Calculated properties

[PBEsol] ordered Hf0.8Zr0.2Se2, atomically thin sheet, both in-plane lattice constants changed by +2.4%: E_vac − E_VBM = 5.71 eV
[PBE] CrVO3 (R32), +1% biaxial strain in the (0001) plane: maximum local spin moment = 2.619 μB, E_strain = 1.173 meV/atom, mean in-plane stress σ∥ (positive = tensile) = 2.183 GPa
[PBEsol] Ga2InYO6 (R3) (remark: doubtful: it includes the strain energy of another functional's geometry): formation energy per atom = -2.21 eV per atom
[SCAN] Al3PAs2 (Imm2), +2% uniaxial strain along [100], other dimensions held: calculated energy band gap = 1.74 eV
[PBE] Al2GaB2N5 (R3m), uniaxial [0001] strain of -3.6%: calculated energy band gap = 3.11 eV
[PBE] Ga3ScO6 (Cm) (remark: without LO-TO splitting): ω_max(Γ) = 708 cm-1
[PBE] Co4V3TiSi4 (Pm), uniaxial [100] strain of +1.6%: average DOS within approximately ±0.4 eV of the Fermi level = 0.737 states/eV per atom
[PBEsol] Cs3Cl2Br (Immm): calculated direct band gap = 4.495 eV